DFT results

compound	case	functional	remark	result
the reaction Pt(MeCp)(CH2)(CH3)2* → Pt(MeCp)(CH3)2* + CH2* on Si-terminated PtSi(011) (axes b < a < c)	-	harmonic transition-state theory on optB88-vdW//rev-vdW-DF2	the same calculation in rev-vdW-DF2 missed its lab check on barriers; the barrier may be far too high, as the path may not begin at the reactant's lowest pose	log10 of the rate constant of the forward reaction in s⁻¹ at 200 °C 0.8; log10 of the rate constant of the forward reaction in s⁻¹ at 300 °C 3.0; log10 of the rate constant of the forward reaction in s⁻¹ at 400 °C 4.7; lg(k_rev/s⁻¹) at 300 °C, site-normalised, unit coverages 1.3
the reaction H2* → 2 H* on Rh(111) precovered with 3.0 CH2CHCH2 per nm²	1.01 nm² cell	harmonic transition-state theory on optB88-vdW//rev-vdW-DF2	the same calculation in rev-vdW-DF2 missed its lab check on clean surfaces' barriers; an adsorbed state may be short-lived; it may split as it lands	log10 of the rate constant of the forward reaction in s⁻¹ at 200 °C 12.8; log10 of the rate constant of the forward reaction in s⁻¹ at 300 °C 12.8; log10 of the rate constant of the forward reaction in s⁻¹ at 400 °C 12.8
the reaction CH3C(C)CHC(CH3)CHO* → CH3C(C)CC(CH3)CHO* + H* on Ru(10-11)	-	harmonic transition-state theory on rev-vdW-DF2	this method missed its lab check on barriers	log10 of the rate constant of the forward reaction in s⁻¹ at 200 °C 7.1; log10 of the rate constant of the forward reaction in s⁻¹ at 300 °C 8.2; log10 of the rate constant of the forward reaction in s⁻¹ at 400 °C 9.0; lg(k_rev/s⁻¹) at 300 °C, site-normalised, unit coverages 4.2
reaction Cu(acac)* → Cu(CH3C(O)CHC(CH2)O)* + H* on Al-terminated θ-CuAl2(001)	acac: acetylacetonate	harmonic transition-state theory on r2SCAN+rVV10//rev-vdW-DF2	the same calculation in rev-vdW-DF2 missed its lab check on barriers; the surface itself rearranges	log10 of the rate constant of the forward reaction in s⁻¹ at 200 °C -2.2; log10 of the rate constant of the forward reaction in s⁻¹ at 300 °C 0.6; log10 of the rate constant of the forward reaction in s⁻¹ at 400 °C 2.6; lg(k_rev/s⁻¹) at 300 °C, site-normalised, unit coverages 4.1
reaction Si2H6* → 2 SiH3* on Si-terminated CoSi2(111) precovered with 3.6 CO per nm²	simulation cell of 1.12 nm² in the surface plane	harmonic transition-state theory on RPBE//rev-vdW-DF2	the reactant is unbound in this method, so this means little	log10 of the rate constant of the forward reaction in s⁻¹ at 200 °C -4.5; log10 of the rate constant of the forward reaction in s⁻¹ at 300 °C -1.7; log10 of the rate constant of the forward reaction in s⁻¹ at 400 °C 0.2
CH3CCH2(a) → CH3CCH(a) + H(a) on the Si-terminated (111) face of TiSi2, Strukturbericht C54	-	harmonic transition-state theory on rev-vdW-DF2	this method missed its lab check on barriers	log10 of the rate constant of the forward reaction in s⁻¹ at 200 °C 7.7; log10 of the rate constant of the forward reaction in s⁻¹ at 300 °C 8.6; log10 of the rate constant of the forward reaction in s⁻¹ at 400 °C 9.3; lg(k_rev/s⁻¹) at 300 °C, site-normalised, unit coverages 7.1
OOH(a) → O2(a) + H(a) on the Cu(111) facet	-	harmonic transition-state theory on RPBE//rev-vdW-DF2	-	log10 of the rate constant of the forward reaction in s⁻¹ at 200 °C 0.9; log10 of the rate constant of the forward reaction in s⁻¹ at 300 °C 3.0; log10 of the rate constant of the forward reaction in s⁻¹ at 400 °C 4.4; lg(k_rev/s⁻¹) at 300 °C, site-normalised, unit coverages 7.3
loss of one H atom from adsorbed Si2H6 to the surface, forming SiH3SiH2* and H*, on Si-terminated MoSi2(112) in the tetragonal phase	-	harmonic transition-state theory on optB88-vdW//rev-vdW-DF2	the same calculation in rev-vdW-DF2 missed its lab check on barriers	log10 of the rate constant of the forward reaction in s⁻¹ at 200 °C 7.4; log10 of the rate constant of the forward reaction in s⁻¹ at 300 °C 8.2; log10 of the rate constant of the forward reaction in s⁻¹ at 400 °C 8.8; lg(k_rev/s⁻¹) at 300 °C, site-normalised, unit coverages -1.0; log₁₀ of the surface reaction probability per collision from the gas phase at 300 °C -3.1
decomposition of chemisorbed or physisorbed C2H6 to surface-bound C2H5 and H on Al/Ir-terminated IrAl(110)	-	harmonic transition-state theory on rev-vdW-DF2	this method missed its lab check on barriers	log10 of the rate constant of the forward reaction in s⁻¹ at 200 °C 5.9; log10 of the rate constant of the forward reaction in s⁻¹ at 300 °C 6.8; log10 of the rate constant of the forward reaction in s⁻¹ at 400 °C 7.5; lg(k_rev/s⁻¹) at 300 °C, site-normalised, unit coverages 6.4; log₁₀ of the surface reaction probability per collision from the gas phase at 300 °C -5.3
fragmentation of a C6 chain adsorbed on Ir(211) into surface-bound CCCC and C2	chain-C6: a chain of bare carbon atoms	harmonic transition-state theory on optB88-vdW//rev-vdW-DF2	the same calculation in rev-vdW-DF2 missed its lab check on barriers	log10 of the rate constant of the forward reaction in s⁻¹ at 200 °C 3.3; log10 of the rate constant of the forward reaction in s⁻¹ at 300 °C 5.2; log10 of the rate constant of the forward reaction in s⁻¹ at 400 °C 6.5; lg(k_rev/s⁻¹) at 300 °C, site-normalised, unit coverages -2.6
*CH2CC + *O → *CHCC + *OH on Mo(110)	-	harmonic transition-state theory on r2SCAN+rVV10//rev-vdW-DF2	the same calculation in rev-vdW-DF2 missed its lab check on barriers	log10 of the site-normalized forward rate constant in s⁻¹ at unit coverages, 200 °C -1.8; log10 of the site-normalized forward rate constant in s⁻¹ at unit coverages, 300 °C 0.8; log10 of the site-normalized forward rate constant in s⁻¹ at unit coverages, 400 °C 2.6; lg(k_rev/s⁻¹) at 300 °C, site-normalised, unit coverages 6.5
decomposition of chemisorbed or physisorbed CHOH to surface-bound COH and H on Al/Sc-terminated Al3Sc(111)	-	harmonic transition-state theory on optB88-vdW//rev-vdW-DF2	the same calculation in rev-vdW-DF2 missed its lab check on barriers	log10 of the rate constant of the forward reaction in s⁻¹ at 200 °C 0.5; log10 of the rate constant of the forward reaction in s⁻¹ at 300 °C 2.8; log10 of the rate constant of the forward reaction in s⁻¹ at 400 °C 4.5; lg(k_rev/s⁻¹) at 300 °C, site-normalised, unit coverages 6.4
CH3CH(CH3)NC(CH3)O(a) → CH3CH(CH2)NC(CH3)O(a) + H(a) on the Co(0001) facet	-	harmonic transition-state theory on rev-vdW-DF2	this method missed its lab check on barriers	log10 of the rate constant of the forward reaction in s⁻¹ at 200 °C 5.9; log10 of the rate constant of the forward reaction in s⁻¹ at 300 °C 7.0; log10 of the rate constant of the forward reaction in s⁻¹ at 400 °C 7.9; lg(k_rev/s⁻¹) at 300 °C, site-normalised, unit coverages 6.4
the reaction HfHCl* → HfH* + Cl* on Hf/N-terminated HfN(100)	-	harmonic transition-state theory on RPBE//rev-vdW-DF2	the program warned about an electronic state	log10 of the rate constant of the forward reaction in s⁻¹ at 200 °C 1.0; log10 of the rate constant of the forward reaction in s⁻¹ at 300 °C 3.1; log10 of the rate constant of the forward reaction in s⁻¹ at 400 °C 4.5; lg(k_rev/s⁻¹) at 300 °C, site-normalised, unit coverages 9.2
the reaction Ta(CO)3* → Ta(CO)2* + CO* on Al-terminated Al3Ta(110)	-	harmonic transition-state theory on r2SCAN+rVV10//rev-vdW-DF2	the same calculation in rev-vdW-DF2 missed its lab check on barriers	log10 of the rate constant of the forward reaction in s⁻¹ at 200 °C -3.7; log10 of the rate constant of the forward reaction in s⁻¹ at 300 °C -0.8; log10 of the rate constant of the forward reaction in s⁻¹ at 400 °C 1.2; lg(k_rev/s⁻¹) at 300 °C, site-normalised, unit coverages 8.0
the reaction C2* → 2 C* on N/Ti-terminated TiN(100)	-	harmonic transition-state theory on rev-vdW-DF2	this method missed its lab check on barriers	log10 of the rate constant of the forward reaction in s⁻¹ at 200 °C -3.1; log10 of the rate constant of the forward reaction in s⁻¹ at 300 °C -0.3; log10 of the rate constant of the forward reaction in s⁻¹ at 400 °C 1.6; lg(k_rev/s⁻¹) at 300 °C, site-normalised, unit coverages 8.0
the reaction Mo(N(CH3)2)(NH3)* → Mo(N(CH3)2)* + NH3* on Mo/N-terminated β-Mo2N(001)	-	harmonic transition-state theory on rev-vdW-DF2	this method missed its lab check on barriers	log10 of the rate constant of the forward reaction in s⁻¹ at 200 °C 5.8; log10 of the rate constant of the forward reaction in s⁻¹ at 300 °C 7.0; log10 of the rate constant of the forward reaction in s⁻¹ at 400 °C 7.9
the reaction SiClCH2CHCH2* → SiCH2CHCH2* + Cl* on Co/Si-terminated CoSi(100)	-	harmonic transition-state theory on rev-vdW-DF2	this method missed its lab check on barriers; close to its periodic image, so may depend on the cell's size	log10 of the rate constant of the forward reaction in s⁻¹ at 200 °C 8.9; log10 of the rate constant of the forward reaction in s⁻¹ at 300 °C 9.6; log10 of the rate constant of the forward reaction in s⁻¹ at 400 °C 10.1; lg(k_rev/s⁻¹) at 300 °C, site-normalised, unit coverages 11.8
SiH3I* → SiH3* + I* step on the Ni-terminated δ-Ni2Si(100) slab (axes b < a < c)	-	harmonic transition-state theory on RPBE//rev-vdW-DF2	it probably has a faster way to split	log10 of the rate constant of the forward reaction in s⁻¹ at 200 °C 9.2; log10 of the rate constant of the forward reaction in s⁻¹ at 300 °C 9.8; log10 of the rate constant of the forward reaction in s⁻¹ at 400 °C 10.3; lg(k_rev/s⁻¹) at 300 °C, site-normalised, unit coverages 3.4; log₁₀ of the surface reaction probability per collision from the gas phase at 300 °C 0.0
cleavage of adsorbed SiIN(C(CH3)(NCH3))(CH3) into surface-bound N,N'-dimethylacetamidinate and SiI on the silicon-terminated (011) face of IrSi (axes chosen so that b < a < c)	Me-amd: N,N'-dimethylacetamidinate	harmonic transition-state theory on optB88-vdW//rev-vdW-DF2	the same calculation in rev-vdW-DF2 missed its lab check on barriers	log10 of the rate constant of the forward reaction in s⁻¹ at 200 °C 6.1; log10 of the rate constant of the forward reaction in s⁻¹ at 300 °C 7.3; log10 of the rate constant of the forward reaction in s⁻¹ at 400 °C 8.2
OH* dissociation to H* and O* on the Al-terminated Al3Ti(110) surface	-	harmonic transition-state theory on RPBE//rev-vdW-DF2	-	log10 of the rate constant of the forward reaction in s⁻¹ at 200 °C 6.5; log10 of the rate constant of the forward reaction in s⁻¹ at 300 °C 7.6; log10 of the rate constant of the forward reaction in s⁻¹ at 400 °C 8.4; lg(k_rev/s⁻¹) at 300 °C, site-normalised, unit coverages 3.3
the reaction CH3CH(CH3)NCHCHNC(CH2)CH3* → CH3CH(CH3)NCHCHN* + CH3CCH2* on Ni/Si-terminated NiSi(111)	-	harmonic transition-state theory on RPBE//rev-vdW-DF2	-	log10 of the rate constant of the forward reaction in s⁻¹ at 200 °C 0.4; log10 of the rate constant of the forward reaction in s⁻¹ at 300 °C 2.8; log10 of the rate constant of the forward reaction in s⁻¹ at 400 °C 4.5; lg(k_rev/s⁻¹) at 300 °C, site-normalised, unit coverages -2.1; log₁₀ of the surface reaction probability per collision from the gas phase at 300 °C -0.5
decomposition of adsorbed Ni(cyclo[CCHCHCHCH]) to an adsorbed nickel atom and adsorbed cyclo[CCHCHCHCH] on the NiAl(110) surface terminated by both aluminum and nickel	-	harmonic transition-state theory on RPBE//rev-vdW-DF2	no saddle was found on the path	log10 of the rate constant of the forward reaction in s⁻¹ at 200 °C 2.5; log10 of the rate constant of the forward reaction in s⁻¹ at 300 °C 4.5; log10 of the rate constant of the forward reaction in s⁻¹ at 400 °C 6.0; lg(k_rev/s⁻¹) at 300 °C, site-normalised, unit coverages 11.6
splitting of chemisorbed SiBr2CH3 into adsorbed SiBrCH3 and a bromine adatom on Si-terminated TaSi2(10-12)	-	harmonic transition-state theory on rev-vdW-DF2	this method missed its lab check on barriers	log10 of the rate constant of the forward reaction in s⁻¹ at 200 °C 11.7; log10 of the rate constant of the forward reaction in s⁻¹ at 300 °C 11.8; log10 of the rate constant of the forward reaction in s⁻¹ at 400 °C 11.9; lg(k_rev/s⁻¹) at 300 °C, site-normalised, unit coverages 8.9